Computed values

At the PBEsol level, orthorhombic TbCo2Ni3 [Cmmm, #65] (+2% biaxial strain in the (100) plane, other dimensions held) shows a total magnetic moment per atom of 1.63 μB per atom. At the PBE level, MnNi2Ge2 [Cmcm] shows a total magnetic moment per atom of 0.75 μB per atom. At the r2SCAN level, rhombohedral SrFe2HfO6 [R3, #146] (+1% biaxial strain in the (0001) plane) shows a total magnetic moment per atom of 0.00 μB per atom. At the HSE06 level, triclinic nickel niobate [P-1, #2] shows a total magnetic moment per atom of 0.22 μB per atom.